| compound | symmetry | theory | remark | formation energy per atom [eV/atom] |
|---|---|---|---|---|
| V-Cu compound VCu2 | Immm | RPA@PBEsol | doubtful: it includes the strain energy of another functional's geometry | 0.12 |
| RhAg2Cu2Al5 | Cm | PET-OMat-S (machine-learned potential) | - | -0.29 |
| Na3ScCl6 (sodium scandium chloride) | R3 | SCAN | doubtful: it includes the strain energy of another functional's geometry | -2.24 |
| Ta2MoS4Se2 | P3m1 | vdW-DF3-opt2 | - | -1.03 |
| Rb4CsI5 (rubidium cesium iodide) | Immm | PBEsol | - | -1.65 |
| Ca2Al3GaSe8 | Pm | vdW-DF-C09 | doubtful: it includes the strain energy of another functional's geometry | -1.21 |
| PbCd2ZnSe4 (lead cadmium zinc selenide) | Cm | SCAN+rVV10 | doubtful: it includes the strain energy of another functional's geometry | -0.56 |
| HfVO4 (hafnium vanadium oxide) | C2/m | r2SCAN | - | -3.24 |
| LuAuAg | I4mm | TM | - | -0.54 |
| CsY2H7 | Cmmm | PBEsol | - | -0.41 |
| Mn-Pd-Al compound MnPd2Al4 | R-3m | PBEsol | - | -0.60 |
| Co-Ni-Au-In compound CoNi2AuIn2 | P-4m2 | LDA | not the ground state; doubtful: it includes the strain energy of another functional's geometry | 0.08 |
| Mn3S2Se | P6_3mc | HSE06 | doubtful: it includes the strain energy of another functional's geometry | -1.10 |
| SnAu2F8 | P-1 | r2SCAN+D3(BJ) | - | -1.73 |
| SrCaFeH6 (strontium calcium iron hydride) | F-43m | RPA@r2SCAN | - | -0.53 |
| Fe2CoNiGe8 (iron cobalt nickel germanide) | Immm | r2SCAN | - | 0.10 |